1. initially adsorbate-free Mo(100) slab with Cl added at an areal density of 5.1 nm⁻², recoil ejection of MoCl from the surface, outward-normal kick to the whole MoCl group incl. shared ligands, 9 Mo-Mo and 1 Cl-Mo bonds to the surface, Mo 2.12 Å below the highest atom, 0.79 nm² cell, 0 K, single trajectory at 8.187 eV recoil: r2SCAN molecular dynamics net spin moment inside the atomic spheres of the MoCl at 15.91 fs 0.00 μ_B, net spin moment inside the atomic spheres of the MoCl at 33.62 fs 2.46 μ_B, net spin moment inside the atomic spheres of the MoCl at 53.78 fs 3.11 μ_B, net spin moment inside the atomic spheres of the MoCl at 76.45 fs 3.49 μ_B, net spin moment inside the atomic spheres of the MoCl at 105.03 fs 3.82 μ_B, net spin moment inside the atomic spheres of the MoCl at 135.85 fs 3.90 μ_B